At the DFT-r2SCAN level, the point defect V(Ga) (q = 0) in MnGa₂SbO₈ [Cmmm] (periodic cell with 24 atoms) shows a density of electronic states g(E) within roughly 0.4 eV on either side of the Fermi level of 0.397 states/eV per atom, a degree of spin polarisation around EF of 87.23 %, a total magnetization of the cell of 1 μB and a max. atomic spin moment ms of 2.086 μB.

According to TM, the point defect Y(Au) in Nb₃Au₂ [I4/mmm] (site fraction 1/10) (remark: doubtful: it includes the strain energy of another functional's geometry) has an energy of substitution of 0.84 eV.

According to EAM (force field), Au2Ag3Cu2 [Cmmm] has a V/N of 15.6 Å³ per atom.

At the DFT-r2SCAN level, Fe5Sn [C2/m] shows a formation energy from the elements of 0.03 eV per atom.

According to DFT-PBEsol, NpPt(010) [Cmcm] (20.6 Å thick layer) has an average nearest-neighbour interatomic distance of 2.812 Å, a height difference between the highest and lowest nuclei in the film of 18.11 Å and a shortest interatomic distance of 2.785 Å.

According to HSE06+D3(BJ), a freestanding sheet of MgSn₇O₈ [Amm2] (2 ML) (remark: doubtful) has an electron affinity χ of 2.61 eV.

According to r2SCAN+D3(BJ), LiCa₄B₃N₆ [Im3̄m] has a calculated widest DOS gap near the Fermi level EF of 2.685 eV and a calculated electronic gap between occupied and empty levels of 2.685 eV.

At the MS-B86bl level, the point defect Pd(Hf) (q = 0) in HfPd₂Au [P4/mmm] (periodic cell with 32 atoms) shows a density of electronic states g(E) within roughly 0.4 eV on either side of the Fermi level of 0.331 states/eV per atom.

At the DFT-PBEsol level, the point defect K(La) (site 3 of 3) in BaLa₅Sb₆ [C2/m] (site fraction 1/15) shows an energy of substitution of 3.41 eV.

At the r2SCAN+rVV10 level, the (010) surface of Sr2HfBiO6 [P21/c] (6.0 Å film) shows a surface energy per unit area of 1.21 J/m^2.

At the DFT-HSE06 level, the point defect Ti(Mo) (next to 4 Mo, 2 Ta and 2 W) in Ta₂W₃Mo₃ [Pmm2] (site fraction 1/12) shows an energy of substitution of 0.05 eV.

According to DFT-PBEsol, the point defect Fe(Ni) in CaNi₂Zn₃ [P6/mmm] (site fraction 1/12) has a degree of spin polarisation around EF of -7.59 %, a total magnetization of the cell of 1.075 μB and a max. atomic spin moment ms of 1.739 μB.

At the r2SCAN+D3(BJ)-ATM level, Zn₂ZrGe₂(001) [Cmcm] (9.5 Å thick layer) shows a WF of 4.52 eV.

According to DFT-HSE06, Bi₆O₃GeS₅ [Cmme] (middle pair) (remark: doubtful: the moment doesn't fit the electron count, so bands are partly filled on this k-mesh) has a calculated electronic gap between occupied and empty levels of 0.000 eV, a total magnetization of the cell of 1 μB and a max. atomic spin moment ms of 0.176 μB.

At the optB88-vdW level, Zr₂Co₂Cu(100) [P4/mbm] (13.2 Å thick layer) (remark: doubtful: it includes the strain energy of another functional's geometry) shows a surface energy per unit area of 2.24 J/m^2.

According to DFT-HSE06, LiCaCoH₆ [F4̄3m] has a V/N of 8.5 Å³ per atom.

According to DFT-r2SCAN, the point defect Cl(S) (site 1 of 3) in Zn₂SSe [Pm] (site fraction 1/6) has a lattice parameter along the a axis of 6.822 Å, a cell length b of 3.957 Å, a cell parameter along the c axis of 9.652 Å, a mean dopant-site bond length (CN = 4) of 2.559 Å and a volume change per atom of 2.926 %.

At the r2SCAN+rVV10 level, a neutral In vacancy in a sheet of InNbO3 (30-atom cell) shows a calculated widest DOS gap near the Fermi level EF of 1.421 eV and a calculated electronic gap between occupied and empty levels of 1.149 eV.

According to DFT-r2SCAN, Ti₆Co₇ [R3̄m] (remark: doubtful) has a V/N of 13.1 Å³ per atom.

At the r2SCAN+D3(BJ) level, MgWPd6 [P4/mmm] shows a density of electronic states g(E) within roughly 0.4 eV on either side of the Fermi level of 0.398 states/eV per atom.

According to DFT-HSE06, the point defect Sn(Mg) in MgAlB₄ [P6/mmm] (site fraction 1/4) (remark: doubtful: it includes the strain energy of another functional's geometry) has an energy of substitution of 3.16 eV.

According to DFT-r2SCAN, Mg₄Rh₂Ag₃(101̄0) [P3̄m1] (7.7 Å thick layer) has a surface energy per unit area of 1.47 J/m^2.

At the DFT-PBEsol level, CrCo₅Ga₄(110) [P4/mmm] (6.0 Å thick layer) shows a magnetization M of 0.11 μB per atom.

At the M06-SX level, the point defect Cu(Si) in reidite (zirconium silicate) [I4₁/a] (site fraction 1/4) shows a calculated widest DOS gap near the Fermi level EF of 4.339 eV, a calculated electronic gap between occupied and empty levels of 1.662 eV, a total magnetization of the cell of 1 μB and a max. atomic spin moment ms of 0.317 μB. In the lab, undoped ZrSiO4 (phase not stated) shows a band gap of 6.5 eV (approximate).